DFT results

- gas-phase reaction InMe2(OiPr) + NH3 → InMe2(NH2) + iPrOH: transition-state theory on ωB97M(2)//PBE0-D3(BJ) (remark: not checked against measurements; the saddle lies below the separated products; the reactants first form a complex; the barrier from the reactants' complex may be much higher) log10 of the rate per molecule in s⁻¹ under 100 Pa of the co-reactant (200 °C) 4.8, log10 of the rate per molecule in s⁻¹ under 100 Pa of the co-reactant (300 °C) 4.3, log10 of the rate per molecule in s⁻¹ under 100 Pa of the co-reactant (400 °C) 4.0
- the gas-phase reaction TiBr4 + H2 → TiHBr3 + HBr: transition-state theory on ωB97M-V//PBE0-D3(BJ) (remark: not checked against measurements) log10 of the rate per molecule in s⁻¹ under 100 Pa of the co-reactant (200 °C) -13.5, log10 of the rate per molecule in s⁻¹ under 100 Pa of the co-reactant (300 °C) -10.3, log10 of the rate per molecule in s⁻¹ under 100 Pa of the co-reactant (400 °C) -8.1
- gas-phase reaction In(NEtMe)3 + NH3 → In(NH2)(NEtMe)2 + HNEtMe: transition-state theory on ωB97M-V//PBE0-D3(BJ) (remark: not checked against measurements; the saddle lies below the separated products; the reactants first form a complex; the barrier from the reactants' complex may be much higher) log10 of the rate per molecule in s⁻¹ under 100 Pa of the co-reactant (200 °C) 4.8, log10 of the rate per molecule in s⁻¹ under 100 Pa of the co-reactant (300 °C) 4.3, log10 of the rate per molecule in s⁻¹ under 100 Pa of the co-reactant (400 °C) 3.9
- the gas-phase reaction TaI5 + H2O → TaI4(OH) + HI: transition-state theory on ωB97M-V//PBE0-D3(BJ) (remark: not checked against measurements; the barrier from the reactants' complex may be much higher) log10 of the rate per molecule in s⁻¹ under 100 Pa of the co-reactant (200 °C) 0.9, log10 of the rate per molecule in s⁻¹ under 100 Pa of the co-reactant (300 °C) 1.2, log10 of the rate per molecule in s⁻¹ under 100 Pa of the co-reactant (400 °C) 1.4
- gas-phase reaction RuCp(allyl)(CO) + NH3 → Ru(allyl)(NH2)(CO) + CpH: transition-state theory on ωB97M-V//PBE0-D3(BJ) (remark: not checked against measurements; the saddle lies below the separated products; the barrier from the reactants' complex may be much higher) log10 of the rate per molecule in s⁻¹ under 100 Pa of the co-reactant (200 °C) -19.7, log10 of the rate per molecule in s⁻¹ under 100 Pa of the co-reactant (300 °C) -15.8, log10 of the rate per molecule in s⁻¹ under 100 Pa of the co-reactant (400 °C) -13.1
- the gas-phase reaction SiH2(NEt2)2 + HF → SiH2F(NEt2) + HNEt2: transition-state theory on CCSD(T)//PBE0-D3(BJ) (remark: not checked against measurements; the barrier from the reactants' complex may be much higher) log10 of the rate per molecule in s⁻¹ under 100 Pa of the co-reactant (200 °C) 0.2, log10 of the rate per molecule in s⁻¹ under 100 Pa of the co-reactant (300 °C) 0.5, log10 of the rate per molecule in s⁻¹ under 100 Pa of the co-reactant (400 °C) 0.8
- gas-phase reaction Se(SiMe3)2 + H2O → Se(SiMe3)(OH) + SiHMe3: transition-state theory on r²SCAN-D4//PBE0-D3(BJ) (remark: not checked against measurements; the barrier from the reactants' complex may be much higher) log10 of the rate per molecule in s⁻¹ under 100 Pa of the co-reactant (200 °C) -37.0, log10 of the rate per molecule in s⁻¹ under 100 Pa of the co-reactant (300 °C) -30.0, log10 of the rate per molecule in s⁻¹ under 100 Pa of the co-reactant (400 °C) -25.0
- gas-phase reaction GaEt3 + H2O → GaEt2(OH) + C2H6: transition-state theory on ωB97M(2)//PBE0-D3(BJ) (remark: not checked against measurements; the barrier from the reactants' complex may be much higher) log10 of the rate per molecule in s⁻¹ under 100 Pa of the co-reactant (200 °C) -2.9, log10 of the rate per molecule in s⁻¹ under 100 Pa of the co-reactant (300 °C) -1.9, log10 of the rate per molecule in s⁻¹ under 100 Pa of the co-reactant (400 °C) -1.2
- the gas-phase reaction Al(OtBu)3 + NH3 → Al(NH2)(OtBu)2 + tBuOH: transition-state theory on ωB97M(2)//PBE0-D3(BJ) (remark: not checked against measurements; the saddle lies below the separated products; the reactants first form a complex; the barrier from the reactants' complex may be much higher) log10 of the rate per molecule in s⁻¹ under 100 Pa of the co-reactant (200 °C) 3.8, log10 of the rate per molecule in s⁻¹ under 100 Pa of the co-reactant (300 °C) 4.8, log10 of the rate per molecule in s⁻¹ under 100 Pa of the co-reactant (400 °C) 4.5
- gas-phase reaction As(NMe2)3 + H2O → As(NMe2)2(OH) + HNMe2: transition-state theory on r²SCAN-D4//PBE0-D3(BJ) (remark: not checked against measurements; the barrier from the reactants' complex may be much higher) log10 of the rate per molecule in s⁻¹ under 100 Pa of the co-reactant (200 °C) -4.4, log10 of the rate per molecule in s⁻¹ under 100 Pa of the co-reactant (300 °C) -3.2, log10 of the rate per molecule in s⁻¹ under 100 Pa of the co-reactant (400 °C) -2.4
- gas-phase reaction Sn(OtBu)4 + NH3 → Sn(NH2)(OtBu)3 + tBuOH: transition-state theory on r²SCAN-D4//PBE0-D3(BJ) (remark: not checked against measurements; the saddle lies below the separated products; the barrier from the reactants' complex may be much higher) log10 of the rate per molecule in s⁻¹ under 100 Pa of the co-reactant (200 °C) -0.6, log10 of the rate per molecule in s⁻¹ under 100 Pa of the co-reactant (300 °C) -0.1, log10 of the rate per molecule in s⁻¹ under 100 Pa of the co-reactant (400 °C) 0.3
- the gas-phase reaction P(OMe)3 + H2O → P(OH)(OMe)2 + MeOH: transition-state theory on ωB97M(2)//PBE0-D3(BJ) (remark: not checked against measurements; the barrier from the reactants' complex may be much higher) log10 of the rate per molecule in s⁻¹ under 100 Pa of the co-reactant (200 °C) -15.8, log10 of the rate per molecule in s⁻¹ under 100 Pa of the co-reactant (300 °C) -12.7, log10 of the rate per molecule in s⁻¹ under 100 Pa of the co-reactant (400 °C) -10.5
- gas-phase reaction TaMe5 + H2O → TaMe4(OH) + CH4: transition-state theory on CCSD(T)//PBE0-D3(BJ) (remark: not checked against measurements; the barrier from the reactants' complex may be much higher) log10 of the rate per molecule in s⁻¹ under 100 Pa of the co-reactant (200 °C) 0.8, log10 of the rate per molecule in s⁻¹ under 100 Pa of the co-reactant (300 °C) 1.1, log10 of the rate per molecule in s⁻¹ under 100 Pa of the co-reactant (400 °C) 1.3
- the gas-phase reaction Si(nPr)Cl3 + NH3 → SiCl3(NH2) + C3H8: transition-state theory on r²SCAN-D4//PBE0-D3(BJ) (remark: not checked against measurements; the barrier from the reactants' complex may be much higher) log10 of the rate per molecule in s⁻¹ under 100 Pa of the co-reactant (200 °C) -19.1, log10 of the rate per molecule in s⁻¹ under 100 Pa of the co-reactant (300 °C) -15.4, log10 of the rate per molecule in s⁻¹ under 100 Pa of the co-reactant (400 °C) -12.7
- gas-phase reaction Mn(EtCp)2 + NH3 → Mn(EtCp)(NH2) + EtCpH: transition-state theory on ωB97M-V//PBE0-D3(BJ) (remark: not checked against measurements; the functionals disagree widely; a ground state's spin is unsure; the products need a change of spin; the barrier from the reactants' complex may be much higher) log10 of the rate per molecule in s⁻¹ under 100 Pa of the co-reactant (200 °C) -19.8, log10 of the rate per molecule in s⁻¹ under 100 Pa of the co-reactant (300 °C) -15.9, log10 of the rate per molecule in s⁻¹ under 100 Pa of the co-reactant (400 °C) -13.1
- gas-phase reaction Mn(MeCp)(CO)3 + H2O → Mn(OH)(CO)3 + MeCpH: transition-state theory on CCSD(T)//PBE0-D3(BJ) (remark: not checked against measurements; the saddle lies below the separated products; a large T1 diagnostic; the barrier from the reactants' complex may be much higher) log10 of the rate per molecule in s⁻¹ under 100 Pa of the co-reactant (200 °C) -21.4, log10 of the rate per molecule in s⁻¹ under 100 Pa of the co-reactant (300 °C) -17.2, log10 of the rate per molecule in s⁻¹ under 100 Pa of the co-reactant (400 °C) -14.2
- gas-phase reaction TaI5 + NH3 → TaI4(NH2) + HI: transition-state theory on PBE0-D3(BJ)//ωB97M-V (remark: not checked against measurements; the barrier from the reactants' complex may be much higher) log10 of the rate per molecule in s⁻¹ under 100 Pa of the co-reactant (200 °C) -0.6, log10 of the rate per molecule in s⁻¹ under 100 Pa of the co-reactant (300 °C) -0.1, log10 of the rate per molecule in s⁻¹ under 100 Pa of the co-reactant (400 °C) 0.3
- the gas-phase reaction AlMe3 + HF → AlMe2F + CH4: transition-state theory on ωB97M-V//PBE0-D3(BJ) (remark: not checked against measurements; the reactants first form a complex; the barrier from the reactants' complex may be much higher) log10 of the rate per molecule in s⁻¹ under 100 Pa of the co-reactant (200 °C) 5.7, log10 of the rate per molecule in s⁻¹ under 100 Pa of the co-reactant (300 °C) 5.3, log10 of the rate per molecule in s⁻¹ under 100 Pa of the co-reactant (400 °C) 5.0
- the gas-phase reaction Zn(OtBu)2 + HF → ZnF(OtBu) + tBuOH: transition-state theory on PBE0-D3(BJ) (remark: not checked against measurements; the saddle lies below the separated products; the reactants first form a complex; the barrier from the reactants' complex may be much higher; at the collision or kT/h limit) log10 of the rate per molecule in s⁻¹ under 100 Pa of the co-reactant (300 °C) 6.9
- gas-phase reaction RuF3 + SiH4 → RuHF2 + SiH3F: transition-state theory on PBE0-D3(BJ) (remark: not checked against measurements; the reactants first form a complex; oxidative addition wasn't searched) log10 of the rate per molecule in s⁻¹ under 100 Pa of the co-reactant (300 °C) 6.2, log10 of the rate per molecule in s⁻¹ under 100 Pa of the co-reactant (400 °C) 5.8
- gas-phase reaction MoCpMe(CO)3 + H2 → MoHMe(CO)3 + CpH: transition-state theory on CCSD(T)//PBE0-D3(BJ) (remark: not checked against measurements; the saddle lies below the separated products; oxidative addition wasn't searched) log10 of the rate per molecule in s⁻¹ under 100 Pa of the co-reactant (200 °C) -23.4, log10 of the rate per molecule in s⁻¹ under 100 Pa of the co-reactant (300 °C) -18.5, log10 of the rate per molecule in s⁻¹ under 100 Pa of the co-reactant (400 °C) -15.1
- gas-phase reaction MoOCl3 + H2 → Mo(O)HCl2 + HCl: transition-state theory on PBE0-D3(BJ) (remark: not checked against measurements) log10 of the rate per molecule in s⁻¹ under 100 Pa of the co-reactant (200 °C) -6.3, log10 of the rate per molecule in s⁻¹ under 100 Pa of the co-reactant (300 °C) -4.5, log10 of the rate per molecule in s⁻¹ under 100 Pa of the co-reactant (400 °C) -3.2
- gas-phase reaction MoOF4 + H2 → Mo(O)HF3 + HF: transition-state theory on ωB97M(2)//PBE0-D3(BJ) (remark: not checked against measurements) log10 of the rate per molecule in s⁻¹ under 100 Pa of the co-reactant (200 °C) -14.1, log10 of the rate per molecule in s⁻¹ under 100 Pa of the co-reactant (300 °C) -10.9, log10 of the rate per molecule in s⁻¹ under 100 Pa of the co-reactant (400 °C) -8.6
- gas-phase reaction Ta(OEt)5 + NH3 → Ta(NH2)(OEt)4 + EtOH: transition-state theory on r²SCAN-D4//PBE0-D3(BJ) (remark: not checked against measurements; the saddle lies below the separated products; the barrier from the reactants' complex may be much higher) log10 of the rate per molecule in s⁻¹ under 100 Pa of the co-reactant (200 °C) 0.7, log10 of the rate per molecule in s⁻¹ under 100 Pa of the co-reactant (300 °C) 0.9, log10 of the rate per molecule in s⁻¹ under 100 Pa of the co-reactant (400 °C) 1.1